{"compound": "hexagonal CuGd₃SiS₇", "space_group": "P6₃", "method": "r2SCAN", "Gd 5d PDOS per atom integrated over occupied states": 1.8, "Gd 4f PDOS per atom integrated over occupied states": 7.1, "band center ε_4f − E_VBM of occupied Gd states [eV]": -4.78, "Cu 3d PDOS per atom integrated over occupied states": 9.7, "band center ε_3d − E_VBM of occupied Cu states [eV]": -1.76, "Si 3p PDOS per atom integrated over occupied states": 2.2}
{"compound": "MnFeZn2", "space_group": "I4/mmm", "method": "r2SCAN", "Mn 3d PDOS per atom integrated over occupied states": 5.8, "Mn 3d-band center vs. E_F (occupied states) [eV]": -2.59, "Fe 3d PDOS per atom integrated over occupied states": 6.9, "Fe 3d-band center vs. E_F (occupied states) [eV]": -2.42, "Zn 3d PDOS per atom integrated over occupied states": 10, "Zn 3d-band center vs. E_F (occupied states) [eV]": -7.53}
{"compound": "monoclinic intermetallic La₈CoRuPd₂", "space_group": "P2/m", "method": "r2SCAN", "La 5d PDOS per atom integrated over occupied states": 2.1, "La 5d-band center vs. E_F (occupied states) [eV]": -1.62, "La 4f PDOS per atom integrated over occupied states": 0.2, "La 4f-band center vs. E_F (occupied states) [eV]": -1.79, "Co 3d PDOS per atom integrated over occupied states": 7.9, "Co 3d-band center vs. E_F (occupied states) [eV]": -1.83}
{"compound": "tetragonal intermetallic MnNi₅Zn₂", "space_group": "I4/mmm", "method": "r2SCAN", "Mn 3d PDOS per atom integrated over occupied states": 5.7, "Mn 3d-band center vs. E_F (occupied states) [eV]": -2.62, "Ni 3d PDOS per atom integrated over occupied states": 8.9, "Ni 3d-band center vs. E_F (occupied states) [eV]": -1.91, "Zn 3d PDOS per atom integrated over occupied states": 10, "Zn 3d-band center vs. E_F (occupied states) [eV]": -7.44}
{"compound": "TiFe4P2", "space_group": "P42/mnm", "method": "r2SCAN", "Ti 3d PDOS per atom integrated over occupied states": 3.0, "Ti 3d-band center vs. E_F (occupied states) [eV]": -2.16, "Fe 3d PDOS per atom integrated over occupied states": 6.8, "Fe 3d-band center vs. E_F (occupied states) [eV]": -2.74, "P 3p PDOS per atom integrated over occupied states": 3.9, "P 3p-band center vs. E_F (occupied states) [eV]": -5.37}
{"compound": "monoclinic Zr₆C₃O₂", "space_group": "C2/m", "method": "r2SCAN", "Zr 4d PDOS per atom integrated over occupied states": 2.8, "Zr 4d-band center vs. E_F (occupied states) [eV]": -3.37, "C 2p PDOS per atom integrated over occupied states": 3.3, "C 2p-band center vs. E_F (occupied states) [eV]": -3.72, "O 2p PDOS per atom integrated over occupied states": 4.9, "O 2p-band center vs. E_F (occupied states) [eV]": -6.89}
{"compound": "trigonal SnCs₂As₂Te₆", "space_group": "P3̄", "method": "r2SCAN+rVV10", "Cs 5p PDOS per atom integrated over occupied states": 6.0, "band center ε_5p − E_VBM of occupied Cs states [eV]": -8.33, "Sn 5s PDOS per atom integrated over occupied states": 1.4, "band center ε_5s − E_VBM of occupied Sn states [eV]": -7.59, "Sn 5p PDOS per atom integrated over occupied states": 2.2, "band center ε_5p − E_VBM of occupied Sn states [eV]": -4.46}
{"compound": "monoclinic intermetallic Zr₂IrGa", "space_group": "P2₁/m", "method": "r2SCAN", "Ga 4p PDOS per atom integrated over occupied states": 2.5, "Ga 4p-band center vs. E_F (occupied states) [eV]": -2.56}
{"compound": "orthorhombic EuCr₂B₆ (europium chromium boride)", "space_group": "Immm", "method": "r2SCAN", "Eu 5d PDOS per atom integrated over occupied states": 1.8, "Eu 5d-band center vs. E_F (occupied states) [eV]": -4.29, "Eu 4f PDOS per atom integrated over occupied states": 6.7, "Eu 4f-band center vs. E_F (occupied states) [eV]": -0.58, "Cr 3d PDOS per atom integrated over occupied states": 5.1, "Cr 3d-band center vs. E_F (occupied states) [eV]": -2.81}
{"compound": "monoclinic C₃H₅BrN₂O", "space_group": "P2₁/c", "method": "r2SCAN+rVV10", "N 2p PDOS per atom integrated over occupied states": 3.2, "band center ε_2p − E_VBM of occupied N states [eV]": -6.84, "Br 4p PDOS per atom integrated over occupied states": 5.7, "band center ε_4p − E_VBM of occupied Br states [eV]": -0.47}
{"compound": "orthorhombic intermetallic Sc₁₁In₉Ga₄", "space_group": "Cmmm", "method": "r2SCAN", "Ga 4s PDOS per atom integrated over occupied states": 1.2, "Ga 4s-band center vs. E_F (occupied states) [eV]": -6.78, "Ga 4p PDOS per atom integrated over occupied states": 2.4, "Ga 4p-band center vs. E_F (occupied states) [eV]": -2.81}
{"compound": "tetragonal Ni₅Ir₄Si₄ (nickel iridium silicide)", "space_group": "I4/m", "method": "r2SCAN", "Ni 3d PDOS per atom integrated over occupied states": 8.9, "Ni 3d-band center vs. E_F (occupied states) [eV]": -2.20, "Ir 5d PDOS per atom integrated over occupied states": 8.1, "Ir 5d-band center vs. E_F (occupied states) [eV]": -3.60, "Si 3p PDOS per atom integrated over occupied states": 2.9, "Si 3p-band center vs. E_F (occupied states) [eV]": -5.48}
{"compound": "orthorhombic intermetallic CePd₂Ga", "space_group": "Pnma", "method": "r2SCAN", "Ce 5d PDOS per atom integrated over occupied states": 2.1, "Ce 5d-band center vs. E_F (occupied states) [eV]": -2.59, "Ce 4f PDOS per atom integrated over occupied states": 1.2, "Ce 4f-band center vs. E_F (occupied states) [eV]": -0.40, "Pd 4d PDOS per atom integrated over occupied states": 9.2, "Pd 4d-band center vs. E_F (occupied states) [eV]": -3.31}
{"compound": "PtSO4", "space_group": "Cc", "method": "r2SCAN+rVV10", "Pt 5d PDOS per atom integrated over occupied states": 8.4, "band center ε_5d − E_VBM of occupied Pt states [eV]": -1.25, "S 3p PDOS per atom integrated over occupied states": 1.2, "band center ε_3p − E_VBM of occupied S states [eV]": -8.13, "O 2p PDOS per atom integrated over occupied states": 4.8, "band center ε_2p − E_VBM of occupied O states [eV]": -5.05}
{"compound": "monoclinic Pd₃ZnB (palladium zinc boride)", "space_group": "Cc", "method": "r2SCAN", "Pd 4d PDOS per atom integrated over occupied states": 9.3, "Pd 4d-band center vs. E_F (occupied states) [eV]": -3.46, "Zn 3d PDOS per atom integrated over occupied states": 10, "Zn 3d-band center vs. E_F (occupied states) [eV]": -7.24, "B 2p PDOS per atom integrated over occupied states": 2.4, "B 2p-band center vs. E_F (occupied states) [eV]": -4.69}
{"compound": "orthorhombic intermetallic TiVMo₁₄", "space_group": "Cmmm", "method": "r2SCAN", "Ti 3d PDOS per atom integrated over occupied states": 2.8, "Ti 3d-band center vs. E_F (occupied states) [eV]": -1.80, "V 3d PDOS per atom integrated over occupied states": 3.8, "V 3d-band center vs. E_F (occupied states) [eV]": -1.79, "Mo 4d PDOS per atom integrated over occupied states": 5.2, "Mo 4d-band center vs. E_F (occupied states) [eV]": -2.76}